First-principles data

LAK ΔSCF on r2SCAN geometries run on TiN(001)/a-HfO₂/TiN(001) stack, Ti atom (bonded to 5 N at 2.03 to 2.14 Å; 2.1 Å from the defect's centre; in the electrode's outer plane) at an O vacancy (2.0 Å into the amorphous HfO2 from the electrode's outer plane) in a stack (remark: atoms' shifts narrowly missed their lab check; one small model of the interface; the stack has a lower, rebuilt form) finished: core-level Ti 2p binding-energy shift (relative to the same atom without the defect) = -0.46 eV
r2SCAN ΔSCF run on amorphous layers of HfO₂ and SiO₂ between TiN(001) contacts with 1.7 × 10¹⁴ cm⁻² of additional oxygen, Ti atom (bonded to 1 O at 2.02 Å and 5 N at 2.03 to 2.22 Å; bonded to the added O; in the electrode's outer plane against the amorphous HfO2) at interstitial O (2.0 Å into the amorphous HfO2 from the electrode's outer plane) in a stack (remark: atoms' shifts narrowly missed their lab check; one small model of the interface; includes a wider rearrangement of the stack; atoms move off their sites) finished: core-level Ti 2p binding-energy shift (relative to the same atom without the defect) = 0.52 eV
r2SCAN ΔSCF run on anatase TiO2 [I41/amd], F on O's site next to Mg on Ti's site, charge -1, atom: Ti with 5 O at 1.83 to 2.03 Å and 1 F at 2.07 Å, 2.1 Å from the defect (remark: such values missed their lab check, which had only other elements) finished: core-level Ti 2p binding-energy shift (relative to the perfect crystal) = -0.12 eV, initial-state part of the Ti 2p shift (relative to the perfect crystal) = -0.22 eV, final-state (screening) part of the Ti 2p shift (relative to the perfect crystal) = 0.10 eV
PBEsol ΔSCF on r2SCAN geometries run on stack of ZrO₂ (monoclinic, (010) orientation) between TiN(001) electrodes with its oxygen content raised by 5.5 atoms/nm², Ti atom (bonded to 1 O at 1.97 Å and 5 N at 2.08 to 2.18 Å; 4.2 Å from the defect's centre; in the electrode's outer plane) at H on O's site (2.0 Å into the monoclinic ZrO2(010) from the electrode's outer plane) in a stack (remark: atoms' shifts narrowly missed their lab check; one small model of the interface; includes a wider rearrangement of the stack; atoms move off their sites) finished: core-level Ti 2p binding-energy shift (relative to the same atom without the defect) = -0.54 eV, initial-state part of the Ti 2p shift (relative to the same atom without the defect) = -0.48 eV, final-state (screening) part of the Ti 2p shift (relative to the same atom without the defect) = -0.06 eV
r2SCAN ΔSCF run on orthorhombic Hf₀.₅Zr₀.₅O₂ slab between the (111) surfaces of two TiN electrodes, with a further 5.6 O atoms per square nanometre, Ti atom (bonded to 3 N at 2.07 to 2.10 Å and 2 O at 2.15 to 2.37 Å; 2.1 Å from the defect's centre; in the electrode's outer plane that the polarization points away from) at an O vacancy (1.3 Å outside the electrode's outer plane that the polarization points away from) in a stack (remark: atoms' shifts narrowly missed their lab check; one small model of the interface; the oxide has a head-to-head domain wall) finished: core-level Ti 2p binding-energy shift (relative to the same atom without the defect) = -0.24 eV
r2SCAN ΔSCF run on monoclinic HfO2(001) between Ti3AlC(001) electrodes, Ti atom (bonded to 1 C at 2.13 Å, 1 O at 2.41 Å and 4 Al at 2.76 to 3.10 Å; bonded to the added O; in the electrode's outer plane) at interstitial O (2.1 Å into the monoclinic HfO2(001) from the electrode's outer plane) in a stack (remark: atoms' shifts narrowly missed their lab check; one small model of the interface; includes a wider rearrangement of the stack; the stack's own moments are left out) finished: core-level Ti 2p binding-energy shift (relative to the same atom without the defect) = -0.01 eV